Calculated properties

compound  case  theory  remark  result
MgO(100) (clean surface)  etch step CHF3(g) → CHF2 (on 1 Mg and 1 O) + F (on 1 Mg) (CHF3 breaking its C-F bond), 1.41 nm² cell  r²SCAN+rVV10  charges from the smooth valence density  q_Bader(reacting Mg) at the TS 1.69 e; q_Bader(reacting O) at the TS -1.38 e; q_Bader(reacting C) at the TS 1.54 e; q_Bader(reacting F) at the TS -0.68 e
low-cristobalite SiO2(101) with 4.9 single silanol groups per square nanometre  reaction O-Mg(C5H5)* + NH3 → O-Mg(NH2)* + CpH (co-reactant's ligand exchange; following O-H* + MgCp2 → O-Mg(C5H5)* + CpH; the grafted Mg is bonded to one O and one OH of the surface), 1.63 nm² cell  r²SCAN+rVV10  -  q_Bader of the reacting Mg atom at the TS 1.75 e; q_Bader of the reacting N atom at the TS -1.33 e; q_Bader of the reacting H atom at the TS 0.29 e